First-principles data

We ran PBEsol on HSE06 geometries on a complex of a Zr dopant on a Hf site and a Si dopant on a Hf site in monoclinic hafnium(IV) oxide (charge +1, spin 1/2, about C1 symmetry, nucleus: Hf with 7 O at 2.02 to 2.27 Å, 2.15 Å from the atom with the most spin) (remark: the isotropic part lacks core polarization) and found that its A_iso(¹⁷⁷Hf) is -6.81 MHz and its dipolar ¹⁷⁷Hf hyperfine coupling constant T (A∥ = a_iso + 2T) is 0.69 MHz.
We ran DD-PBE0 on HSE06 geometries on a complex of a La dopant on a Zr site and a F dopant on an O site in HfZrO4 (hafnium zirconate) (Pc, #7) (polar orthorhombic phase, Hf and Zr in alternate (001) planes, charge -1, spin 1/2, on the O site with 1 Hf and 2 Zr at a mean 2.11 Å, about C1 symmetry, nucleus: Hf with 7 O at 2.04 to 2.25 Å, 3.48 Å from the atom with the most spin) (remark: hardly checked against measurements for such a metal; this charge is never the stable one; the isotropic part lacks core polarization) and found that its A_iso(¹⁷⁷Hf) is 10.9 MHz and its dipolar ¹⁷⁷Hf hyperfine coupling constant T (A∥ = a_iso + 2T) is -0.36 MHz.